Simulation summary

According to r2SCAN, Ba2LuO3Br [P4/nmm, tetragonal] has an O 2p PDOS per atom integrated over occupied states of 5.2, a DOS-weighted average of E − E_VBM over occupied O 2p states of -1.45 eV, a Br 4p PDOS per atom integrated over occupied states of 5.7 and a DOS-weighted average of E − E_VBM over occupied Br 4p states of -2.29 eV.

At the r2SCAN level, HfPd5Cu2 [I4/mmm] shows a Hf 5d PDOS per atom integrated over occupied states of 2.7, an occupied Hf 5d band center relative to the Fermi level of -3.54 eV, a Pd 4d PDOS per atom integrated over occupied states of 9.3, an occupied Pd 4d band center relative to the Fermi level of -3.30 eV, a Cu 3d PDOS per atom integrated over occupied states of 9.8 and an occupied Cu 3d band center relative to the Fermi level of -2.42 eV.